Computed values

| Crystal | Case | Method | Remark | Lower end of the Si–Si bond-length range [Å] | Si-Si bond length (max) [Å] | Length of the Si-O bond to the adsorbed species [Å] |
|---|---|---|---|---|---|---|
| clean Si(100)-p(2×2) with buckled dimers | surface Si atom (bonded to 2 Si, and to O of the adsorbate; 0.3 Å below the adsorbate-free surface's top heavy atom; one of 2 alike) beside reacted RuO4 (inserted into a surface Si-Si bond), surface coverage 0.85 nm⁻² | r2SCAN+rVV10 | other products may be lower | 2.33 | 2.39 | 1.60 |